Task: estimate the DFT (r2SCAN) result for oxygen-vacancy–hydrogen complex near the amorphous SiO2/amorphous InGaZnO4 interface (model no. 2) (3.4 Å into the amorphous InGaZnO4 from interface 2) (remark: one site in one model; includes a wider rearrangement of the stack; a lower structure may be missing; the passivant doesn't stay bonded at the defect; its depth differs with its charge; not checked against measurements).
Answer: binding energy of H relative to interstitial H at 5.0 Å into the amorphous InGaZnO4, positive for bound, EF at the a-InGaZnO4 VBM 0.35 eV